Computed values

Formula  System  Functional  Remark  Result
N on Si's site near the interface of pseudomorphic Si0.75Ge0.25 on Si(001)  Si0.75Ge0.25 side of interface 1, d = 0.3 Å, NN = 1 Ge + 3 Si  HSE06  one site in one model  total spin moment in charge state +1 0.00 μB; N–Si bond length, the shortest bond of the N atom, in charge state +1 1.866 Å; partial charge of the nitrogen atom from intrinsic atomic orbitals, charge state +1 -0.92 e
corundum (alumina)  Mg_{Al}–Ga_{Al}, net charge -1 e  r²SCAN  -  Bader charge of one Al atom 2.8 Å from the defect center 2.52 e; mean Bader charge per atom for 2 O atoms lying 3.0 Å from the defect center -1.65 e; q_Bader(O) for one atom 3.2 Å from the defect center (lower of 2 distinct values at this distance) -1.66 e; O QTAIM charge (single atom, 3.2 Å from the defect centre, higher-valued of 2 site types there) -1.58 e; mean Bader charge per atom for 2 Al atoms lying 3.6 Å from the defect center 2.52 e